| crystal | symmetry | case | theory | enthalpy of solution of Ru [eV] | solution energy of Ru at the solubility limit [eV] | ΔV per Ru atom [Å³] |
|---|---|---|---|---|---|---|
| NbHf2C2 | C2/c | single ruthenium impurity atom | r²SCAN | 1.44 | 2.73 | -4.3 |
| ordered Hf0.5Zr0.5C | P4/mmm | single ruthenium impurity atom | r²SCAN | 2.21 | 2.21 | -6.8 |
| AlTa3C | Cmcm | single ruthenium impurity atom | r²SCAN | 0.20 | 1.98 | 0.4 |
| Zr5HfN5 | C2/m | single ruthenium impurity atom | r²SCAN | 2.44 | 3.86 | -6.3 |
| NbGe | P2_13 | single ruthenium impurity atom | r²SCAN | -0.31 | 0.40 | -6.1 |
| Hf6C | P-31m | dilute Ru solute | r²SCAN | 0.69 | 2.42 | -10.0 |
| Ti3B4 | Immm | single ruthenium impurity atom | r²SCAN | -0.06 | 1.36 | -4.1 |